Computed values

Task: estimate the an optimally tuned hybrid (PBE-based) result for calcite-type InBO3 (space group R-3c).
Answer: tuned fraction of short-range exact exchange 29.5 % and spread of the WF selected for tuning 0.96 Å²